niobium manganese carbide Nb<sub>3</sub>Mn<sub>3</sub>C (Fd-3m), (111) facet by GGA-PBEsol -> surface energy 2.9 J/m2
LiSc2O3 (C2/m) by the RPA on formation and cohesion (on r2SCAN's orbitals) -> formation energy by the RPA -3.15 eV per atom, cohesive energy by the RPA 5.93 eV per atom
chalcopyrite BeSiAs<sub>2</sub> (110) by r2SCAN meta-GGA -> surface energy 1.0 J/m2
BaSrMgSi<sub>2</sub>O<sub>7</sub> (P2<sub>1</sub>) by r2SCAN meta-GGA -> volume 14 Å³/atom
zirconium vanadium oxide ZrVO<sub>4</sub> (P2/c), bands: r2scan by r2SCAN meta-GGA -> width W of the frontier d bands 1.51 eV, strongest hopping in the frontier d bands 0.154 eV, spread of the frontier d orbitals' levels 0.76 eV
Ba<sub>2</sub>Ca<sub>2</sub>P<sub>2</sub>O (I4/mmm) by r2SCAN+rVV10 -> magnetic moment 0.0 μB/atom
titanium zinc silicide Ti<sub>4</sub>ZnSi<sub>7</sub> (I-4m2) by r2SCAN meta-GGA -> formation energy -0.5 eV/atom
intermetallic Nb<sub>8</sub>Mn (310) (I4/mmm) by r2SCAN meta-GGA -> surface energy 2.4 J/m2
aluminum chromium fluoride AlCrF<sub>5</sub> (Immm) by r2SCAN+U (remark: the magnetic order is undecided) -> largest atomic moment 3.12 μB, magnetisation 0.56 T, lead of parallel spins over the best other order 0.0 meV per magnetic atom
dysprosium nickel manganese oxide Dy<sub>2</sub>NiMnO<sub>6</sub> (P2<sub>1</sub>/c) by r2SCAN+U (remark: 4f moments left out) -> magnetic moment 0.5 μB/atom
Ta<sub>3</sub>SiC (Pnma) by r2SCAN meta-GGA -> shear modulus 128 GPa, Young's modulus 329 GPa
ordered Mg<sub>0.5</sub>Zn<sub>0.5</sub>S (P-4m2) by r2SCAN+rVV10 -> volume 21 Å³/atom
ordered HgTe<sub>0.2</sub>Se<sub>0.8</sub> (P3m1) by r2SCAN+rVV10 -> magnetic moment 0.0 μB/atom
Sc2Fe3Ga4 (Fmmm) by r2SCAN meta-GGA -> calculated band gap 0.0 eV
Sb<sub>2</sub>Se<sub>2</sub>S (Pnma), light: sun, lifetime: 1, gap: HSE06, bands: semilocal by a photovoltaic cell's simulation (drift-diffusion, with HSE06's gap and AMSET on r2SCAN's bands) -> cell efficiency in sunlight 13.9 %, open-circuit voltage in sunlight 0.82 V, short-circuit current per watt in sunlight 217 mA/W, fill factor in sunlight 78 %
copper beryllium gallium selenide CuBeGaSe<sub>3</sub> (Cm) by r2SCAN+rVV10 -> volume 20 Å³/atom